DFT results

w-Al0.67Sc0.33N(0001) capacitor (Ir(111) electrodes, shorted, V = 0), 8 cation planes thick, ordered alloy with zigzag chains of the rarer cation, fcc Ir strained to fit the film, abrupt single-domain model, polarized from bottom to top, with one N moved from the film's outermost layer into the electrode at the bottom interface, one per 55 Å², neutral cell by PBEsol with a finer k-mesh on r²SCAN+rVV10 geometries (remark: not checked against measurements) → energy to transfer that N atom into the electrode 2.57 eV
interstitial Si near the interface of SiO2 on Si(001) (model 3), in amorphous SiO2, 0.2 Å from interface 1, coordinated by 2 O and 2 Si in charge state +2 and by 1 O and 2 Si in charge state 0 by HISS (remark: one site in one model; the defect moves or rebonds away from this site; its depth differs with its charge; the same calculation in HSE06 missed its lab check) → E(+1/0) − EV, with EV of Si 0.41 eV
a single Ti adatom on Ag(110) by r²SCAN+rVV10 (remark: this method missed its lab check on metal adatoms; the adatom is metastable, as it's lower once it enters or rearranges the surface) → adsorption energy referenced to the isolated gas-phase atom (negative if bound) -3.221 eV
ZrSi (Cmcm, orthorhombic), added Zr atom, on a Si site, having kicked out the Si atom by LAK + defect scattering theory (remark: not checked against measurements; may not be converged with the cell's size; less reliable, as a host atom has left its site) → isotropic average of the dilute-limit defect resistivity per at.% 73.4 μΩ cm per at.%
TiAl (P4/mmm, tetragonal), L1_0 phase, triaxial tension with equal principal stresses by r2SCAN (remark: run without spin, though a magnetic state lies lower at the highest stress) → hydrostatic tensile stress at a mean linear strain of 12% 20.7 GPa, hydrostatic tensile stress at a mean linear strain of 14% 21.4 GPa, hydrostatic tensile stress at a mean linear strain of 16% 21.6 GPa, hydrostatic tensile stress at a mean linear strain of 18% 21.5 GPa, hydrostatic tensile stress at a mean linear strain of 20% 21.1 GPa
cubic AlP, Sc at the Al position, Δμi = 0 for all elements, relative to the elemental phases by r²SCAN with HSE06 band edges (remark: not checked against measurements) → midgap formation energy -0.31 eV, stable charge state q at midgap EF 0.00 e
Pt replacing Si near the interface of Si4O5N2 on Si(001), depth in Si = 3.4 Å, relative to interface 1 by HSE06 (remark: one site in one model; one charge is only metastable) → E(+2/+1) − EV, with EV of Si -0.26 eV, E(-1/-2) − EV, with EV of Si 1.27 eV
solid Sn(S2CNEt2)4, molecular crystal, space group C2/c, Z = 2 in the primitive cell by rev-vdW-DF2 (remark: this method missed its lab check on differences between like compounds; probably too high, as the crystal has no thermal expansion or disorder) → subl. entropy (298 K, 1 bar) 333 J/(mol K)
hydroxylated monoclinic HfO2(-111), with 2.3 terminal OH and 2.3 bridging OH per nm², reaction O-H* + AlMeCl2 → O-AlCl2* + CH4 (first ligand exchange), calculated in a cell of 1.31 square nanometers by RPBE//r²SCAN+rVV10 (remark: not checked against measurements) → adsorption energy prior to reaction (negative values indicate binding) -1.31 eV, overall reaction energy ΔE (isolated reactants → isolated products) -2.28 eV, reaction energy at the best site found, after byproduct desorption and relative to the separated reactants -2.75 eV, reaction energy from isolated reactants to adsorbed products (before desorption) -2.19 eV, desorption energy of the gaseous byproduct -0.09 eV
bare Si(001) slab with the (2×1) reconstruction, band of the symmetric Sn-H stretch of SnH3 bonded to Ge (one mode per cell) at the reacting site after the step SnH4(g) → SnH3* + H* (at neighbouring atoms of two dimers in one row (bare Ge and bare Ge)), cell covering 2.4 square nanometres by r²SCAN+rVV10 (remark: not checked against measurements; the product may have lower forms) → infrared band strength per cell for out-of-plane polarisation 18 km/mol
isolated Na adatom on a 1T-SnS2 monolayer by transition-state theory on rev-vdW-DF2 with r²SCAN+rVV10's prefactor (remark: the same calculation in r2SCAN+rVV10 missed its lab check on barriers) → hopping rate per path in the easiest direction at 25 °C 3.4e+10 s⁻¹, hopping rate per path in the easiest direction at 100 °C 8.1e+10 s⁻¹
amorphous oxide with a metal composition of In:Ga:Zn = 1:3:2, Ga atom (neighbours O at 1.85, 1.87, 1.92 and 1.97 Å; H at 1.75 Å; nearest metal Zn at 2.86 Å; 1.75 Å from the defect) at interstitial H (charge -1; as H on metal; nearest metals Ga at 1.8 Å, Zn at 1.8 Å, Zn at 2.8 Å, In at 2.9 Å and Ga at 3.1 Å) by r2SCAN (remark: not checked against measurements; a learned potential made the glass; usually not the lowest form at this charge; without the cell's charged background, about 0.2 eV higher per unit of positive charge; with the core hole its sign may differ) → ΔEB(Ga 1s, initial state) with respect to the pristine-film Ga average -0.28 eV, initial-state contribution to the Ga 1s binding energy shift, referenced to the same atom with no defect present -0.09 eV
hexagonal La2O3 (P-3m1), vacancy of O next to interstitial H, charge -3, spin 1, on the O site with 4 La at a mean 2.39 Å, about C3v symmetry, nucleus: La with 1 H at 2.29 Å and 6 O at 2.39 to 3.01 Å, with the most spin, mean of 3 alike by HSE06 (remark: hardly checked against measurements for such a metal; not fully relaxed; the orbital term is left out, and may be large; the isotropic part lacks core polarization) → isotropic part of the ¹³⁹La hyperfine tensor 59.3 MHz, lanthanum-139 axial hyperfine parameter b (with A∥ = a + 2b) -5.48 MHz
2.4 O per nm² adsorbed on fully H-capped Ge(111) (one H on every topmost Ge), simulation cell with a 1.25 nm² cross-section parallel to the surface by r²SCAN+rVV10 → total number of ruptured back bonds in the cell 0
elementary step Si2H6_ad → 2 SiH3_ad on Mo(321) with a Si precoverage of 5.4 × 10¹⁴ atoms/cm², 1.11 nm² of surface per periodic cell by rev-vdW-DF2 (remark: this method missed its lab check on clean surfaces' barriers; an adsorbed state may be short-lived; the barrier may be far too high, as the top wasn't joined to the reactant; no saddle, as the path falls straight to the products; further bonds break past the saddle) → maximum energy along the proposed path relative to the separately adsorbed products 1.79 eV
hydroxylated monoclinic ZrO2(-111), with 4.5 bridging OH per nm², ordered monolayer of the silanetriol C8H20O3Si (O-H* + R-Si(OH)3 → O-Si(OH)2R* + H2O, R = octyl), 4.51 molecules per nm², 2 per cell by rev-vdW-DF2 (remark: this kind of calculation missed its lab check; the silanes aren't cross-linked; includes a rearrangement of the surface) → SAM thickness (uncoated surface's top atom to molecules' top atom, H atoms excluded) 11.1 Å